Calculated properties

## initially clean Al(110) surface with Br at a coverage of 1.1 × 10¹⁴ cm⁻², recoil ejection of AlBr from the surface, single trajectory, recoil energy 2.765 eV, whole AlBr group kicked along the outward surface normal, 7 Al–Al bonds to the surface, group's Al atom 2.32 Å below the topmost atom, 0.90 nm² cell, 0 K
r²SCAN molecular dynamics results
greatest force pulling the AlBr back: 1.36 eV/Å
rise of the AlBr at the greatest force: 1.04 Å
angle of its flight from the normal (as the AlBr comes clear): 1 degrees
kinetic energy of its lateral motion (as the AlBr comes clear): 0.00 eV
kinetic energy of its rotation and vibration (as the AlBr comes clear): 0.01 eV
kinetic energy of the slab (as the AlBr comes clear): 0.12 eV